{"compound": "TiAu₂", "space_group": "I4/mmm", "method": "DFT-r2SCAN", "sizes of spin moments (with spin-orbit coupling, Ti) [μB]": 0.62}